First-principles data

According to HSE06, Li₄OsO₅ (space group #87) has a theoretical minimum direct band gap of 1.84 eV.
At the HSE06 level, Tl₄NpF₁₀ (space group #12) shows a theoretical minimum direct band gap of 0.78 eV.
At the HSE06 level, SmCrS₃ (space group #62) (remark: 4f levels left out) shows a theoretical minimum direct band gap of 1.06 eV.
At the HSE06 level, C₁₆H₁₅BrN₂S₂ (space group #2) shows a theoretical minimum direct band gap of 3.63 eV and a theoretical energy gap including spin-orbit interaction of 3.59 eV.